DFT results

* diamond cubic Si (Fd-3m), C on Si's site next to interstitial C, charge 0, spin 1, about D2d symmetry, nucleus: Si with 4 Si at 2.35 Å, 3.43 Å from the atom with the most spin, mean of 8 alike: PBEsol on HSE06 geometries (remark: the isotropic part lacks core polarization) isotropic hyperfine constant a(²⁹Si) -15.2 MHz, axial spin-dipolar term b of the ²⁹Si A-tensor (A∥ = a_iso + 2b) -2.30 MHz